1. Si(001)-(2×1)-H surface, reaction SiCl2(g) + H* → SiHCl2* (insertion in a surface bond) at a surface Si atom, in-plane supercell area 2.36 nm²: HSE06-D3(BJ)//r2SCAN+rVV10 (remark: not checked against measurements) pre-reaction adsorption energy, negative when bound -0.94 eV, energy of the product relative to the separated reactants -2.18 eV